First-principles data

PBEsol predicts that a (111) film of Zr (around 10 angstroms thick, outermost zirconium swapped out for titanium) has a magnetization M of 0.52 μ_B/atom. PBE predicts that the (111) surface of VPt3 (Pm-3m) (4.5 Å film) has a magnetization M of 0.04 μ_B/atom. PBE predicts that a (10-10) slab of rhombohedral MgNiO₂ (R-3m, rhombohedral) (5.2 Å thick film) has a magnetization M of 0.33 μ_B/atom. PBE gives orthorhombic FeCo (Cmmm, orthorhombic) a magnetization M of 2.19 μ_B/atom. In the lab, FeCo (Pm-3m) shows a saturation moment per atom of 2.5 μB (0 K).